Simulation summary

Calculations on the band of the bend of SiH bonded to three Si (2 modes per cell) at the reacting site after the step GeH4(g) → GeH3* + H* (at the two atoms of one dimer (bare Si and bare Si)) on clean Si(001)-(2×1) surface (2.4 nm² supercell) with r2SCAN+rVV10 (remark: the product may have lower forms) yield an intensity-weighted average harmonic wavenumber of 618 1/cm and a harmonic frequency with H replaced by D of 464 1/cm.
With r2SCAN+rVV10, we obtain for a tetragonal P4mm PbZr$_{0.5}$Ti$_{0.5}$O$_{3}$(001) ferroelectric capacitor with Cu(001) electrodes under short-circuit boundary conditions (17 cation planes thick, ending in PbO, ordered alloy, fcc Cu strained to fit the film, single domain, planes counted from the interface that the polarization points away from) (remark: not checked against measurements; an interface reacted) a DOS at the Fermi level in cation layer 7 of 7e-06 per eV per cation, a DOS at the Fermi level in cation layer 8 of 1e-06 per eV per cation, a DOS at the Fermi level in cation layer 9 of 1.5e-06 per eV per cation, a DOS at the Fermi level in cation layer 10 of 1.3e-06 per eV per cation, a DOS at the Fermi level in cation layer 11 of 8.4e-06 per eV per cation and a DOS at the Fermi level in cation layer 12 of 2.6e-05 per eV per cation.
Calculations on the aqueous cleavage of the Ge-N bond of Ge(OH)3-NH2 (a cluster model of the oxidised surface of a nitride of Ge) by HF2⁻ (3 further explicit waters, etchant at 1 mol/L, associative path) with ωB97M-V/SMD//B3LYP-D4 (remark: this method missed its lab check) yield an effective activation Gibbs energy at 25 °C (maximum rise above the lowest preceding minimum, reactants included) of 27.1 kJ/mol, a log10 of the per-bond transition state theory rate in s⁻¹ at 25 °C in 1 M etchant of 8.0 and a per-bond log_10(k$_{TST}$/L mol⁻¹ s⁻¹) at 25 °C in the dilute limit of 8.0.
With optB88-vdW//rev-vdW-DF2, we obtain for the reaction SiH2* → SiH* + H* on Ru(10-11) (remark: not checked against measurements) a reaction energy relative to isolated adsorbed species, without coadsorbate interactions of -0.81 eV.
With r2SCAN meta-GGA, we obtain for interstitial Co in monoclinic HfO2 in P21/c (net spin 2 μB at charge +1 and 1 μB at charge 0, in a metastable form at charge +1) (remark: the host also self-traps holes; such energies were too low in their lab check) a vertical emission energy for radiative hole capture at charge state 0 of 2.27 eV.
Calculations on the reaction Si-H + NH3 → Si-NH2 + H2 of one molecule with one Si-H bond in a-SiC:H with 42 at.% H (modeled as Si$_{40}$C$_{44}$H$_{60}$) (for one reaction site picked to give a low-energy transition state, where H bonded to 1 Si is displaced from Si bonded to 1 H and 3 C, breaking a 1.5 Å bond) with transition-state theory on r2SCAN+rVV10 (remark: not checked against measurements; the glass is a bond-switching model; other bonds change too; rough, as the saddle's unstable mode wasn't resolved; no tunnelling or back reaction) yield a log₁₀(k$_{0}$/s⁻¹) at 25 °C, with the zero-point term absorbed into the prefactor k$_{0}$ of 11.0, an intrinsic rate constant at 400 °C with the molecule in place at the bond (log10 of the value in s⁻¹) of -2.5, a log10 of the number of reactions per bond per second at 400 °C when equilibrated with the gas at 1 bar of -7.3, a log₁₀(k$_{0}$/s⁻¹) at 400 °C, with the zero-point term absorbed into the prefactor k$_{0}$ of 10.9, an intrinsic rate constant at 900 °C with the molecule in place at the bond (log10 of the value in s⁻¹) of 3.2 and a log10 of the number of reactions per bond per second at 900 °C when equilibrated with the gas at 1 bar of -2.1.
With ωB97M-V//PBE0-D3(BJ), we obtain for the gas-phase reaction Ru(CH2CHCHCH2)(CO)3 → Ru(CO)3 + CH2CHCHCH2 (remark: not checked against measurements) a reaction enthalpy at 298 K of 273.9 kJ/mol.
Calculations on Al diffusion via vacancies in vanadium aluminium carbide in #194 (self-diffusion) with RPBE on r2SCAN geometries (remark: the same calculation in r2SCAN missed its lab check; diffusion in real samples may be far faster) yield an activation energy of diffusion with equilibrium vacancies, referenced to bulk Al of 3.39 eV.
Calculations on the gas-phase ion-pair formation e⁻ + AlH(OtBu) → Al(OtBu)⁺ + H⁻ + e⁻ with CCSD(T)//ωB97X-D3(BJ) (remark: not checked against measurements) yield an E$_{th}$ (thermochemical, 0 K) of 9.21 eV.
With ωB97M-V//ωB97X-D3(BJ), we obtain for the gas-phase dissociative electron attachment e⁻ + Hguan → (CH3)2NC(NH)NCH(CH3)2⁻ + iPr (parent molecule: N,N'-diisopropyl-N'',N''-dimethylguanidine) (remark: not checked against measurements) an E$_{th}$ (thermochemical, 0 K) of 1.24 eV.
Calculations on the reaction Hf(N(CH3)2)2N* → Hf(N(CH3)2)N* + N(CH3)2* on Hf/N-terminated HfN(100) with r2SCAN+rVV10//rev-vdW-DF2 (remark: this method puts whole depositions too far uphill; the program warned about an electronic state) yield a reaction energy relative to isolated adsorbed species, without coadsorbate interactions of 1.05 eV.
Calculations on an O atom (bonded to 3 In; 3.75 Å from the defect) at an O vacancy (charge +2; the missing O was bonded to 4 In; nearest metals In at 2.2 Å, In at 2.5 Å, In at 2.9 Å, In at 3.0 Å and In at 3.6 Å) in In$_{2}$O$_{3}$ with an amorphous structure with r2SCAN meta-GGA (remark: not checked against measurements; a learned potential made the glass; without the cell's charged background, about 0.2 eV higher per unit of positive charge; with the core hole its sign may differ) yield an initial-state O 1s core-level shift (CLS) from the mean O binding energy in the defect-free film of -0.06 eV and an initial-state O 1s core-level binding energy shift relative to the same atom in the defect-free structure of -0.12 eV.